hybrid DFT (HSE06) predicts that monoclinic In$_{4}$Ga$_{2}$Sb$_{5}$P (C2) has a formation energy of 0.0 eV/atom.
hybrid DFT (HSE06) predicts that orthorhombic Ca$_{3}$Zn$_{4}$ (Immm) has a formation energy of -0.2 eV/atom.
hybrid DFT (HSE06) gives tetragonal K$_{2}$CdSnS$_{4}$ (I$\bar{4}$2m) a formation energy of -1.0 eV/atom.
DFT (r2SCAN) predicts that rhombohedral LaB$_{2}$C (R$\bar{3}$m) has a formation energy of -0.6 eV/atom.